cubic NZr in No. 225, Sb incorporated on the N sublattice (SbN)
functional: r2SCAN
remark: not checked against measurements
defect formation energy of dissolved Sb, chemical potentials set by bulk Sb and N₂: 9.55 eV

monoclinic (P21/c) HfO2 with Se on 3.12% of the anion sites, stress-free, Hf32O62Se2 cell
functional: r2SCAN
mean static dielectric constant at fixed strain: 19.5
smallest principal static relative permittivity, strain-clamped: 16.1
intermediate principal component of the static permittivity tensor (clamped): 19.8
largest principal static dielectric constant at fixed strain: 22.6

interstitial Mg in amorphous Si₄O₅N₂, εF = Eg/2, referenced to the VBM
functional: HSE06 on r²SCAN geometries
remark: not checked against measurements; a learned potential made the glass; no lower charge was tried
lowest-energy charge state: 0.00 e

splitting of Pt(CO)₂* into co-products Pt(CO)* and CO* on the (111) face of platinum
functional: harmonic transition-state theory on rev-vdW-DF2
remark: this method missed its lab check on barriers
log10(kf/s⁻¹) at 200 °C: 11.1
log10(kf/s⁻¹) at 300 °C: 11.4
log10(kf/s⁻¹) at 400 °C: 11.6
log10 of the reverse rate constant in s⁻¹ at 300 °C, per site at unit coverages: 9.9